rev-vdW-DF2 gives Si-terminated NbSi₂(10-12) with one Nb atom 3.3 Å below the surface replaced by Ir (remark: this method missed its lab check on pure metals) a formation energy of substitutional Ir on the Nb site (referenced to the elemental solids) of 0.71 eV and a solute segregation energy (zero at the corresponding site 4.1 Å deep, negative where this site is more stable) of -0.32 eV.
HSE06 (relaxed in HSE06) predicts that the Cl_O defect in a-In-Ga-Zn-O with a cation ratio of In:Ga:Zn = 5:1:6 (at an O site originally bonded to Zn at 1.94 Å, Zn at 1.97 Å, Zn at 2.03 Å, In at 2.10 Å) (remark: a learned potential made the glass; not checked against measurements; one site in one model; includes a lasting rearrangement of the glass) has a Fermi level, counted upwards from the conduction band minimum, at which the ion takes two electrons and parts into a neutral O vacancy and a distant ion (charge +1) of 1.01 eV.
r2SCAN+rVV10 gives the reaction H(surface) + 1/2 I2(g) → I(surface) + 1/2 H2(g) on Si(110):H, one H on each top Si atom, after substituting I for 7.2 H per nm² (1.25 nm² cell) (remark: this method missed its lab check on metals; a rebuilt layer, which a real surface needn't reach) an average ΔE of reaction over the coverage range from zero to the present coverage of -0.70 eV.
DD-PBE0 on HSE06 geometries predicts that Sc_Si in sinoite (disilicon dinitride oxide) (charge +1, spin 1, about C1 symmetry, nucleus: Si with 1 O at 1.59 Å and 3 N at 1.70 to 1.73 Å, 4.38 Å from the atom with the most spin) has an integrated spin magnetization in the atom's Voronoi volume of -0.004 electrons.
transition-state theory on RPBE with PBEsol's prefactor gives a single magnesium adatom at the B-type step edge, with its triangular microfacet, on titanium (0001) (remark: the same calculation in r2SCAN+rVV10 missed its lab check on barriers) a terrace site-to-site jump frequency per path at 25 °C of 1.3e+11 s⁻¹.
r2SCAN gives N at a vacancy trap on the Si sublattice of tetragonal tungsten silicide in I4/mmm (N next to 1 Si and 4 W, including the vacancy's formation, N taken from N2 gas, removed Si referred to the pure element) (remark: not checked against measurements; vacancy energies converge slowly with the cell's size in this crystal) an E_sol (no ZPE) of 3.34 eV and a heat of solution with zero-point correction of 3.35 eV.
HSE06 predicts that N_O-Na_Mg in rock-salt magnesia (charge +3, spin 1/2, about C1 symmetry, nucleus: Mg with 5 O at 1.87 to 2.47 Å and 1 N at 1.96 Å, 1.96 Å from the atom with the most spin) (remark: the isotropic part lacks core polarization) has a magnesium-25 hyperfine interaction along the principal axis of weakest coupling of -5.15 MHz, a ²⁵Mg A-tensor eigenvalue ranked second by absolute value of -5.18 MHz and a largest-magnitude principal value of the ²⁵Mg hyperfine tensor of -9.90 MHz.
ωB97M-V//ωB97X-D3(BJ) predicts that the gas-phase abstraction Rh(MeCp)(chd) + F → Rh(cyclo[CH2CHCHCHCHCH])(MeCp) + HF (chd: 1,3-cyclohexadiene) (remark: this method missed its lab check on activation energies) has a 298 K activation enthalpy for the doublet channel measured from the separated-reactant asymptote of -157.1 kJ mol⁻¹.
harmonic transition-state theory on optB88-vdW//rev-vdW-DF2 gives the reaction Rh(CH2CHCHCH2)(Cp)* → Rh(cyclo[CCHCHCHCH])(CH2CHCHCH2)* + H* on Rh(111) precovered with 7.6 CO per nm² (1.57 nm² cell) (remark: the same calculation in rev-vdW-DF2 missed its lab check on clean surfaces' barriers; the barrier may be too low, as DFT didn't follow the whole path; may be too fast, as any rise to the separated fragments isn't counted) a log10 of the probability of reaction per impinging gas molecule at 300 °C, provided the layer does not block it of 0.0.
LAK on r2SCAN geometries predicts that O-doped AlN (P63mc, 6.25% of N sites substituted, 3.0×10²¹ cm⁻³) (periodic array of neutral dopants, at the undoped r2SCAN lattice, no spin-orbit coupling) (remark: the same calculation in HSE06 missed its lab check) has a theoretical ΔE_g on doping (host-like band edges) of -0.634 eV.
r2SCAN predicts that O at a vacancy trap on the B sublattice of hexagonal niobium diboride in P6/mmm (O next to 1 B, including the vacancy's formation, O taken from O2 gas, removed B referred to the pure element) (remark: not checked against measurements; the real crystal is probably full of vacancies, unlike this ideal one) has an E_sol (no ZPE) of 0.84 eV and a heat of solution with zero-point correction of 0.87 eV.
HSE06 predicts that monoclinic (P21/c) Hf0.5Zr0.5O2 with La on 6.25% of the cation sites, Gd on 6.25% of the cation sites and compensating vacancies on 3.12% of the O sites (stress-free, one quasi-random Hf14Zr14La2Gd2O62 cell) (remark: not checked against measurements; 4f levels left out) has a theoretical bandgap energy (counting any defect levels) of 5.09 eV.